PBEsol+DMFT predicts that cubic Mn4NbZr (space group No. 216) has a max. long-lived d moment (PM state) of 1.127 μ_B and a maximum instantaneous local moment of a d shell of 2.342 μ_B. PBEsol+DMFT gives rhombohedral Fe3Cr5Mn3Si5 (space group No. 160) a max. long-lived d moment (PM state) of 1.840 μ_B, a maximum instantaneous local moment of a d shell of 2.518 μ_B and a quasiparticle mass enhancement 1/Z of 2.797. PBEsol+DMFT gives orthorhombic GaZnAuTi (space group No. 47) a max. long-lived d moment (PM state) of 0.237 μ_B and a maximum instantaneous local moment of a d shell of 1.699 μ_B. PBEsol+DMFT predicts that a V_O[0] center (7-fold site) in orthorhombic PdK2O2 (space group No. 36) (30-atom host supercell) has a max. long-lived d moment (PM state) of 0.024 μ_B and a maximum instantaneous local moment of a d shell of 0.870 μ_B. PBEsol+DMFT predicts that orthorhombic AlCoAg2F7 (space group No. 74) has a max. long-lived d moment (PM state) of 2.926 μ_B and a maximum instantaneous local moment of a d shell of 2.939 μ_B. PBEsol+DMFT predicts that a neutral O vacancy (2-fold site) in FeBiO4 (space group I41md) (36-atom cell) has a max. long-lived d moment (PM state) of 4.553 μ_B and a maximum instantaneous local moment of a d shell of 4.601 μ_B. PBEsol+DMFT predicts that rhombohedral NiIr4 (space group No. 166) has a max. long-lived d moment (PM state) of 0.182 μ_B, a maximum instantaneous local moment of a d shell of 1.059 μ_B and a quasiparticle mass enhancement 1/Z of 1.186. PBEsol+DMFT predicts that tetragonal Al3CuRu (space group No. 107) has a max. long-lived d moment (PM state) of 0.065 μ_B, a maximum instantaneous local moment of a d shell of 1.367 μ_B and a quasiparticle mass enhancement 1/Z of 1.041. PBEsol+DMFT gives a Cd_Pt center in CuAu-type PtNi (dopant: Cd, 25%) a max. long-lived d moment (PM state) of 0.298 μ_B and a maximum instantaneous local moment of a d shell of 1.033 μ_B. PBEsol+DMFT predicts that the (100) surface of tetragonal Pt2CoZr (space group No. 139) (5.8 Å thick) has a max. long-lived d moment (PM state) of 1.871 μ_B and a maximum instantaneous local moment of a d shell of 1.974 μ_B. PBEsol+DMFT gives an Al_Mg center in cubic Co4ZrMg (space group No. 216) (1 out of 4) a max. long-lived d moment (PM state) of 0.412 μ_B and a maximum instantaneous local moment of a d shell of 1.489 μ_B. PBEsol+DMFT predicts that a Mn_Ta center in orthorhombic IrTaSi (space group No. 62) (1 out of 8) has a max. long-lived d moment (PM state) of 3.100 μ_B and a maximum instantaneous local moment of a d shell of 3.361 μ_B. PBEsol+DMFT gives BaSrCoWO6 (space group F-43m) (remark: not the ground state) a max. long-lived d moment (PM state) of 2.840 μ_B and a maximum instantaneous local moment of a d shell of 2.877 μ_B. PBEsol+DMFT predicts that the (10-10) surface of trigonal MoTa5 (space group No. 164) (4.0 Å thick) has a max. long-lived d moment (PM state) of 0.204 μ_B, a maximum instantaneous local moment of a d shell of 1.758 μ_B and a quasiparticle mass enhancement 1/Z of 1.035. PBEsol+DMFT predicts that the (100) surface of tetragonal AlTiN (space group No. 119) (4.2 Å thick) has a max. long-lived d moment (PM state) of 0.703 μ_B, a maximum instantaneous local moment of a d shell of 1.646 μ_B and a quasiparticle mass enhancement 1/Z of 1.936. PBEsol+DMFT predicts that Fe2NiP (space group I-4) has a max. long-lived d moment (PM state) of 1.908 μ_B and a maximum instantaneous local moment of a d shell of 2.393 μ_B.